InSeTe2 [P2_1/c]
functional: HSE06
calculated least direct gap: 0.94 eV
calculated band gap with spin-orbit coupling: 0.85 eV

Cu2HgS3SeSi [Cm]
functional: HSE06
calculated least direct gap: 1.46 eV
calculated band gap with spin-orbit coupling: 1.46 eV
density: 5.43 g/cm³
energy above competing phases: 19 meV/atom

AsInS4 [I-4]
functional: HSE06
calculated least direct gap: 3.31 eV
calculated band gap with spin-orbit coupling: 2.93 eV

Tm2TiO5 (thulium titanium oxide) [Pnma]
functional: HSE06
remark: 4f levels left out
calculated least direct gap: 5.30 eV
calculated band gap with spin-orbit coupling: 5.20 eV

BiGe3LiTe5 [R3m]
functional: HSE06
calculated least direct gap: 1.31 eV

Cr7O24P6 [P-1]
functional: HSE06
calculated least direct gap: 2.19 eV

MgSSeZn [P3m1]
functional: HSE06
calculated least direct gap: 3.13 eV
calculated band gap with spin-orbit coupling: 3.00 eV

Cu2GeS4Sr [P3_221]
functional: HSE06
calculated least direct gap: 2.45 eV